Calculated properties

Within r²SCAN-D4//ωB97X-D3(BJ), the GeCl₂I⁻ + I dissociation channel of electron attachment to an isolated GeCl₂I₂ molecule (remark: not checked against measurements) is found to have a thermochemical threshold energy at 0 K of -1.36 eV.
H₂_ad → 2 H_ad on Cu(111) was studied in harmonic transition-state theory on RPBE//rev-vdW-DF2, where its log10 of the forward rate constant in s⁻¹ (200 °C) equals 2.7, its log10 of the forward rate constant in s⁻¹ (300 °C) equals 3.9, its log10 of the forward rate constant in s⁻¹ (400 °C) equals 4.7, its log10 of the backward rate constant in s⁻¹ (300 °C, per site at unit coverages) equals 6.0 and its log10 of the reaction probability per collision from the gas (300 °C) equals -7.8.
Within r2SCAN, a Ga atom (bonded to 4 O at 1.81 to 1.90 Å) in amorphous InGaZnO_x (In/Ga/Zn molar ratio 4/2/3) (defect-free, melt-quenched sample 1) (remark: such values missed their lab check; a learned potential made the glass; the sign means little, as η is near 1) is found to have a quadrupole coupling C_Q of ⁷¹Ga of -8.4 MHz and a field-gradient asymmetry η of 0.90.
Within PBE0-D3(BJ), the gas-phase reaction LaCl2(OH) → LaCl2 + OH is found to have a La-O distance to the leaving ligand in the reactant of 2.085 Å, a total Wiberg-Mayer bond order to the leaving ligand of 1.15, a relaxed force constant of the bond that breaks of 286 N/m, a Bader charge on the leaving ligand in the reactant of -0.68 e and an electronic dissociation energy to unrelaxed fragments of 535 kJ/mol.